First-principles data

compound	symmetry	functional	remark	result
In3SbS4	#11	r2SCAN+rVV10	-	calculated least direct gap 1.73 eV
Lu2NiO5	C2/m	r2SCAN+U	-	calculated least direct gap 1.20 eV
IrV2O5	Pm	r2SCAN+U	the magnetic order is undecided	net magnetic moment 0.3 μB per atom
Pb2MnSi2O7Br	#100	HSE06	-	net magnetic moment 0.0 μB per atom